Simulation summary

According to r2SCAN, the (110) surface of CoPt2Pd2 (space group I4/mmm) (7.6 Å film) has a calculated band gap of 0.0 eV.
At the HSE06 level, AuRhGeSe<sub>4</sub> (space group Imma) shows a calculated band gap of 0.6 eV.
At the r2SCAN level, the (110) surface of Mn5Fe2Ni3 (space group P4/mmm) (8.0 Å film) shows a calculated band gap of 0.0 eV.
According to r2SCAN, a slab cut parallel to the (110) plane of V<sub>2</sub>MoPd (about 11 Å thick, with Pt for the outermost Pd) has a calculated band gap of 0.0 eV.
According to HSE06, a (001) slab of rock-salt strontium polonide (6.8 Å film) has a calculated band gap of 2.7 eV.
According to HSE03, the (100) surface of Rb2PbO3 (space group Pnma) (9.1 Å film) has a calculated band gap of 1.5 eV.
At the HSE06 level, Mg<sub>3</sub>Y<sub>3</sub>AuCu<sub>2</sub> (space group P-62m) shows a calculated band gap of 0.0 eV.
According to r2SCAN, CrPt<sub>5</sub> (space group Cmmm) has a calculated band gap of 0.0 eV.
At the r2SCAN+D3(BJ)+SOC level, NbAuAl (space group P-6m2) shows a calculated band gap of 0.0 eV.
According to HSE03, a (100) slab of Zr<sub>4</sub>TiIn<sub>3</sub> (space group I4/mmm) (8.7 Å film) has a calculated band gap of 0.0 eV.
According to HSE06, LaPtAu<sub>3</sub> (space group Imm2) has a calculated band gap of 0.0 eV.
At the HISS level, a (100) film of SrPdAl3 (about 13 Å thick, with Mg for the outermost Al) shows a calculated band gap of 0.0 eV.